DFT results

formula & system & theory & result \\
\hline
bimolecular gas-phase exchange WCl6 + GeH4 → WHCl5 + GeH3Cl & - & ωB97X-D3(BJ) & d(W–H) of the new bond in the first product 1.65 Å; MBO(W–H) for the new bond in the first product 0.87; Hirshfeld charge of W in the first product 0.53 e; r(Ge–Cl) for the bond formed in the second product 2.15 Å; Ge-Cl Mayer BO (bond formed, product 2) 1.01; Hirshfeld partial charge q(Ge) in the second product 0.33 e \\
the reactant complex of the gas-phase protolysis WH2Cp2 + CH3CH(CH3)OH → WH(CH3CH(CH3)O)Cp2 + H2 & singlet & ωB97X-D3(BJ) & distance between the W and H atoms whose bond is broken in the reaction 1.71 Å; Mayer bond order (MBO) of the W–H bond cleaved during the reaction 0.86; distance between the H and O atoms whose bond is broken in the reaction 0.98 Å; Mayer bond order (MBO) of the H–O bond cleaved during the reaction 0.91; distance between the W and O atoms that become bonded in the reaction 3.72 Å; Mayer bond order of the W–O bond formed in the reaction 0.00 \\